DFT results

1. FrInSn (P4/nmm): r²SCAN energy of formation -0.28 eV/atom
2. Mo<sub>4</sub>GaSnC<sub>2</sub> (P-6m2): r²SCAN plasma frequency 4.79 eV, rms Fermi velocity 4.64 ×10⁵ m/s, resistivity times mean free path 10.2 ×10⁻¹⁶ Ω m², lowest plasma frequency 3.43 eV, highest plasma frequency 5.35 eV, resistivity times mean free path along best axis 8.20 ×10⁻¹⁶ Ω m²
3. ScCuSi<sub>2</sub> (Cmcm): r²SCAN reflectance (450 nm) 53 %, reflectance (550 nm) 58 %, reflectance (633 nm) 54 %, reflectance (650 nm) 54 %
4. ScPt2Ag (P4/mmm): r²SCAN states at Fermi level with spin-orbit coupling 0.16 per eV per atom
5. La<sub>2</sub>MgAg<sub>3</sub>Al<sub>4</sub> (P-4m2): r²SCAN mean Bader basin volume (La) 24.0 Å³, mean Bader basin volume (Mg) 7.5 Å³, mean Bader basin volume (Ag) 30.2 Å³, mean Bader basin volume (Al) 18.3 Å³
6. Li<sub>3</sub>Bi<sub>2</sub>PuSe<sub>6</sub> (C2/m): r²SCAN nearest neighbours (Li–Se) 2.75 Å, nearest neighbours (Bi–Se) 2.93 Å, nearest neighbours (Pu–Se) 2.94 Å
7. La<sub>3</sub>Pd<sub>2</sub>Zn<sub>2</sub>Ge<sub>4</sub> (Immm): r²SCAN colour CIELAB (L*) 75, colour CIELAB (a*) -2, colour CIELAB (b*) -1, colour CIELAB (C*) 3
8. AgAu<sub>2</sub>F<sub>8</sub> (C2): r²SCAN energy above hull 36 meV/atom, cohesive energy 2.73 eV/atom, density 6.61 g/cm³, formation energy with spin-orbit coupling -1.232 eV/atom